With LDA, we obtain for the fcc Ir Σ3(111)[1-10] symmetric tilt GB (coherent twin) with Mn solute (substituting for Ir, 3.12 solute atoms per nm²) a Mn impurity moment of 2.26 μ_B.